Simulation summary

Crystal & Symmetry & Method & Result \\
\hline
HfZrTiNi$_{2}$Pd$_{2}$As$_{4}$ & Pm & r²SCAN & total DOS at the Fermi energy calculated with SOC 0.13 per eV per atom \\
PtSeO$_{3}$ & C2/m & r2SCAN+rVV10 & number of electrons in occupied 5d states per Pt atom 8.3; barycentre of the filled part of the Pt 5d band referenced to the valence band edge E$_{v}$ -2.14 eV; number of electrons in occupied 4p states per Se atom 2.1; barycentre of the filled part of the Se 4p band referenced to the valence band edge E$_{v}$ -6.62 eV; number of electrons in occupied 2p states per O atom 4.7; barycentre of the filled part of the O 2p band referenced to the valence band edge E$_{v}$ -5.23 eV \\
BaSrPd4Si2 & P-6m2 & r²SCAN & spectral extent of optical hyperbolicity 0.86 eV; average interband ε₂ between 800 and 2500 nm 6.5 \\
FeCr(PO$_{4}$)$_{2}$ & P2$_{1}$/m & r2SCAN+U & rigidity modulus 61.4 GPa; Young's modulus 145 GPa; Poisson's ratio 0.18; density 3.73 g/cm^3; inverse volume compressibility 75.6 GPa; universal elastic anisotropy index 0.20 \\
Zr$_{3}$AgO & Cmcm & r²SCAN & Zr 4d PDOS at E$_{F}$ (states/eV/Zr atom) 0.78; Ag 4d PDOS at E$_{F}$ (states/eV/Ag atom) 0.10; O 2p PDOS at E$_{F}$ (states/eV/O atom) 0.031 \\
SrCaAt4 & P2/m & r2SCAN+rVV10 & number of electrons in occupied 6p states per At atom 5.7; barycentre of the filled part of the At 6p band referenced to the valence band edge E$_{v}$ -1.31 eV \\
Sr$_{6}$Zn$_{2}$Bi & Immm & r²SCAN & Sr 4d PDOS at E$_{F}$ (states/eV/Sr atom) 0.58; Zn 3d PDOS at E$_{F}$ (states/eV/Zn atom) 0.004; Bi 6s PDOS at E$_{F}$ (states/eV/Bi atom) 0.020; Bi 6p PDOS at E$_{F}$ (states/eV/Bi atom) 0.15 \\
K2MgBe2Se4 & C2/m & HSE06 & theoretical minimum direct band gap 3.62 eV; theoretical band gap with SOC 3.61 eV \\